Computed values

Q: What does DFT-r2SCAN give for tetragonal Hf1 Mg1 N2 (I4_1/amd)?
A: The static permittivity is 43.0.

Task: estimate the r²SCAN+U and HSE06 result for Mn2OF3 (Imma).
Answer: strongest infrared line 499 cm-1, strongest infrared line's intensity 1247 km/mol, total infrared intensity 3129 km/mol and highest polar longitudinal frequency 687 cm-1